According to r2SCAN+rVV10, the band of the bend of OH bonded to Si (mixed with the Si-O stretch of OH bonded to Si; one mode per cell) at the reacting site before the step O-Hf(C5H5)(NMe2)(OH)* + H2O → O-Hf(C5H5)(OH)2* + HNMe2 (earlier: HfCp(NMe2)3 binds at O-H and loses NMe2 as HNMe2, then H2O replaces the grafted group's NMe2 with OH, releasing HNMe2) on OH-terminated α-cristobalite SiO2(101) with 4.9 single Si-OH groups per nm² (cell area 1.6 nm²) has an assigned motion's contribution to the vibrational band of 52 %. At the r2SCAN+rVV10 level, the band of the bend of CH bonded to two C, Ir and Ru (mixed with the C-C stretch of CH bonded to two C and Ru; wag of CH2 bonded to C and Ir; the highest in wavenumber of 3 such; one mode per cell) at the reacting site after the step Ru(EtCp)2 → C14H17Ru* + H* (Ru(EtCp)2 dissociates at a C-H bond of an ethyl's CH3) on pristine Ir(111) (cell area 1.0 nm²) (remark: the product may have lower forms) shows an assigned motion's contribution to the vibrational band of 36 %. According to r2SCAN+rVV10, the band of the rock of NH2 bonded to Al (the lower in wavenumber of 2 such; 2 modes per cell) at the reacting site after the step N-H* + HfCl4 → N-HfCl3* + HCl on AlN(10-10) fully covered with Al–NH2 and N–H groups (one adsorbate per top-layer Al or N) (cell area 0.9 nm²) (remark: noisy force constants; the product may have lower forms; less sure, as it couples to atoms that were held) has an assigned motion's contribution to the vibrational band of 61 %. According to r2SCAN+rVV10, the band of the rock of CH3 bonded to C (mixed with the C-C stretch of CH3 bonded to C; the 3rd highest in wavenumber of 8 such; 2 modes per cell) at the reacting site after the step SiH3(NiPr2) → SiH3* + NiPr2* on pristine Mo(110) (cell area 1.1 nm²) (remark: the product may have lower forms) has an assigned motion's contribution to the vibrational band of 62 %.